First-principles data

barium silver bismuth sulfide BaAgBiS₃ (space group P2₁/m)
functional: r2SCAN+rVV10
energy of formation: -1.06 eV/atom